Compound; Symmetry; Method; Remark; min. optical phonon freq. at Γ (imag. as negative) [1/cm]
CuGaSe₂; P3m1; r²SCAN; -; 47.03
CoHg₂Ni; P4/mmm; r²SCAN; not the ground state; 75.37